Computed values

Within r2SCAN with HSE06 band edges, Hf_Cu in cuprite Cu2O (remark: spin-orbit coupling matters here, and is left out; less sure for a partly filled d or f shell; an unsure finite-size correction) is found to have a transition level above valence band (+3/+1) of 0.62 eV and a transition level below conduction band (+3/+1) of 1.42 eV.